First-principles data

Crystal	Case	Theory	Remark	Δγ<sub>GB</sub> (specific resistance change from the clean GB) [fΩ m²]	RA product [fΩ m²]	Mean electron reflection probability [%]	Specific Landauer conductance (per unit area) [×10¹⁵ S/m²]
Ni at the Σ5 (210)[001] symmetric tilt grain boundary in fcc Cu	substituting for Cu, 7.0 solute atoms per nm²	r2SCAN + Landauer transport	this method missed its lab check on pure metals' clean boundaries; the solute hardly binds there; the solute's site lies off the boundary plane	0.111	0.253	22.7	0.8950